Simulation summary

Cd3ZnSe4 [I-42m] was studied in MACE-MPA-0 (machine-learned potential) (remark: without LO-TO splitting), where its maximum zone-center phonon frequency (no LO-TO splitting) equals 185 cm⁻¹.

Zn2RuLa3 [P4/mmm, No. 123] (-2.4% equibiaxial strain in (001), other strain components zero) was studied in GGA-PBEsol (remark: without LO-TO splitting), where its maximum zone-center phonon frequency (no LO-TO splitting) equals 144 cm⁻¹.

Within MACE-MPA-0 (machine-learned potential), SnCr2MgO6 [R3, No. 146] (lattice parameters set to MnCr2SnO6 values) (remark: without LO-TO splitting) is found to have a maximum zone-center phonon frequency (no LO-TO splitting) of 631 cm⁻¹.

Within HSE, Cu2Pt [Fm-3m, No. 225] (lattice parameters set to PtAl2 values) (remark: without LO-TO splitting) is found to have a maximum zone-center phonon frequency (no LO-TO splitting) of 164 cm⁻¹.

Within GGA-PBEsol, Ti3HfP4 [Pm-3m, No. 221] (remark: without LO-TO splitting) is found to have a maximum zone-center phonon frequency (no LO-TO splitting) of 405 cm⁻¹.

Sn3InLu2O6 [C2/m, No. 12] (biaxial ε∥ = -1%, (010) plane) was studied in SevenNet-l3i5 (machine-learned potential) (remark: without LO-TO splitting), where its maximum zone-center phonon frequency (no LO-TO splitting) equals 486 cm⁻¹.

Within PET-OMat-S (machine-learned potential), TiSi2-type titanium digermanide (remark: without LO-TO splitting) is found to have a maximum zone-center phonon frequency (no LO-TO splitting) of 292 cm⁻¹.

In4PbP4Se [R3m, No. 160] was studied in GGA-PBEsol (remark: without LO-TO splitting), where its maximum zone-center phonon frequency (no LO-TO splitting) equals 307 cm⁻¹.

Within r²SCAN, Nb2B [R-3m, No. 166] (lattice parameters set to Zr2B values) (remark: without LO-TO splitting) is found to have a maximum zone-center phonon frequency (no LO-TO splitting) of 631 cm⁻¹.

Within HSE, SnTiScN [P-3m1, No. 164] (remark: without LO-TO splitting) is found to have a maximum zone-center phonon frequency (no LO-TO splitting) of 553 cm⁻¹.

AlLuY2O6 [R-3, No. 148] was studied in SevenNet-l3i5+D3(BJ) (machine-learned potential) (remark: without LO-TO splitting), where its maximum zone-center phonon frequency (no LO-TO splitting) equals 684 cm⁻¹.

Within PET-MAD-S 1.6 (machine-learned potential), In3PBi2 [P3m1, No. 156] (remark: without LO-TO splitting) is found to have a maximum zone-center phonon frequency (no LO-TO splitting) of 286 cm⁻¹.

Al4Ga2N3As3 [Cm, No. 8] was studied in GGA-PBEsol (remark: without LO-TO splitting), where its maximum zone-center phonon frequency (no LO-TO splitting) equals 678 cm⁻¹.

CdZnHgMgTe4 [Cm, No. 8] (biaxial ε∥ = -3%, (010) plane) was studied in SevenNet-l3i5 (machine-learned potential) (remark: without LO-TO splitting), where its maximum zone-center phonon frequency (no LO-TO splitting) equals 238 cm⁻¹.

ZnCu2SiS2Se2 [Fmm2, No. 42] (-3% equibiaxial strain in (001), other strain components zero) was studied in MACE-MPA-0 (machine-learned potential) (remark: without LO-TO splitting), where its maximum zone-center phonon frequency (no LO-TO splitting) equals 456 cm⁻¹.

CaGeN [P4/nmm, No. 129] (+2% [001] uniaxial strain) was studied in HISS (remark: without LO-TO splitting), where its maximum zone-center phonon frequency (no LO-TO splitting) equals 760 cm⁻¹.